Q: What does DFT-r2SCAN give for an O atom (bonded to 2 In, 1 Ga and 1 Zn; 3.86 Å from the defect) at an O vacancy (charge +2; the missing O was bonded to 1 In and 3 Zn; nearest metals Zn at 2.0 Å, Zn at 2.1 Å, In at 2.3 Å, Zn at 2.6 Å and In at 3.2 Å) in InGaZnO$_4$ (amorphous) (remark: not checked against measurements; a learned potential made the glass; without the cell's charged background, about 0.2 eV higher per unit of positive charge; with the core hole its sign may differ)?
A: The O 1s binding energy shift without final-state effects, relative to the O average in the defect-free film is 0.44 eV and the O 1s binding energy shift in the initial-state approximation, relative to the same atom without the defect is 0.23 eV.

Q: What does transition-state theory on ωB97M-V//r2SCAN+rVV10 give for the reaction O-H* + HfCp(NMe2)3 → O-Hf(C5H5)(NMe2)2* + HNMe2 (HfCp(NMe2)3 = (cyclopentadienyl)tris(dimethylamido)hafnium) at a full inhibitor layer of 2,2,6,6-tetramethyl-3,5-heptanedione (enol) (bound by Hthd + OH* → C11H19O2* + H2O; 1.4 per nm²), less one molecule per cell, on amorphous SiO2 with 4.1 OH per nm² (1.45 nm² cell, gas at 10 Pa) (remark: not checked against measurements; from a constrained structure, not a true saddle; one patch of a glass that a learned potential made; the slab has a lower form; with estimated vibrations)?
A: The log₁₀ of the net reaction rate per surface site (s⁻¹) at 150 °C, side reactions ignored is 4.1, the log₁₀ of the net reaction rate per surface site (s⁻¹) at 250 °C, side reactions ignored is 3.8 and the log₁₀ of the net reaction rate per surface site (s⁻¹) at 350 °C, side reactions ignored is 2.7.